Computed values

formula, space group, theory, result
Ba2CaB6O12, R-3, "G0W0@r2SCAN, before the exciton", calculated G0W0 band gap without excitonic effects 8.17 eV
GdRuB4, Cmmm, r²SCAN, net magnetization 0.0 μB/atom
inverse Heusler Mn2NiGa, F-43m, r²SCAN, B0 121 GPa
Rb3Fe2F7, I4/mmm, r2SCAN+U, calculated Eg^dir 3.28 eV
Mo2CH, P-3m1, r²SCAN, density 8.79 g/cm³; energy relative to competing phases 201 meV per atom; cohesive energy 5.26 eV/atom; D(EF) 0.55 per eV per atom
TlAsTe2, R-3m, r2SCAN+rVV10, B0 39 GPa
Yb2AsI, P6_3/mmc, r²SCAN, shear modulus μ 25.9 GPa; Young's modulus of elasticity 63 GPa
Cs2CuBeF6, P2_1/m, r²SCAN, net magnetization 0.0 μB/atom
PbGePo2, R3m, r2SCAN+rVV10, shear modulus μ 15 GPa; Young's modulus of elasticity 38 GPa
Li2ZnGe, F-43m, HSE, calculated energy gap 0.4 eV
zircon-type LaVO4, -, r²SCAN, net magnetization 0.0 μB/atom
NbNBr, Pmmn, r2SCAN+rVV10, area-normalized exfoliation energy 16.2 meV/Å^2